[HSE06] HgGdRbTe₃ (Cmcm): calculated direct gap Eg^dir = 1.67 eV, bandgap calculated with spin–orbit coupling (SOC) = 1.46 eV
[HSE06] Ba2RhO5 (Pnma): calculated direct gap Eg^dir = 1.64 eV
[HSE06] NaCmTiO4 (P4/nmm): calculated direct gap Eg^dir = 3.55 eV, bandgap calculated with spin–orbit coupling (SOC) = 3.23 eV
[r²SCAN+rVV10] YbNaCl₄ (P2/c): calculated direct gap Eg^dir = 0.60 eV, bandgap calculated with spin–orbit coupling (SOC) = 0.57 eV
[HSE06] TcSr₂O₃N (Cmcm): calculated direct gap Eg^dir = 1.04 eV
[HSE06] NaGeCO₇P (P2₁/m): calculated direct gap Eg^dir = 6.44 eV, bandgap calculated with spin–orbit coupling (SOC) = 6.38 eV
[HSE06] PaPdRbS₃ (Cmcm): calculated direct gap Eg^dir = 1.69 eV, bandgap calculated with spin–orbit coupling (SOC) = 1.40 eV, calculated Eg^dir (with SOC) = 1.53 eV
[HSE06] V₃Ca₅O₁₂F (P1̄): calculated direct gap Eg^dir = 5.54 eV, bandgap calculated with spin–orbit coupling (SOC) = 5.54 eV
[HSE06] C₁₃H₁₂ClCuN₉S (Cmc2₁): calculated direct gap Eg^dir = 3.10 eV
[HSE06] PaBa₂O₃N (Immm): calculated direct gap Eg^dir = 2.94 eV, bandgap calculated with spin–orbit coupling (SOC) = 2.75 eV, calculated Eg^dir (with SOC) = 2.75 eV
[HSE06] Na2VAs2 (Ibam): calculated direct gap Eg^dir = 0.97 eV
[HSE06] CuAg₂PS₄ (I4̄): calculated direct gap Eg^dir = 2.48 eV, bandgap calculated with spin–orbit coupling (SOC) = 2.31 eV